Simulation summary

- InGe2Se in #156: HSE06+D3 computed energy band gap 0.86 eV
- ordered GaSb0.8P0.2 in #82: r2SCAN computed energy band gap 0.72 eV
- AlPtTa in #63: HSE06 computed energy band gap 0.00 eV
- Ta2HfMg3Nd2La2Ba2O18 in #14: HSE06 (remark: 4f levels left out) computed energy band gap 5.81 eV
- B6TeO12 in #168: HSE06 computed energy band gap 5.69 eV
- SrPtPH in P213: HSE06 computed energy band gap 0.00 eV
- Pb2TeI2 in #166: DD-RSH-CAM with spin-orbit coupling computed energy band gap 1.28 eV
- Ca2O in Fm-3m: HSE06 computed energy band gap 1.05 eV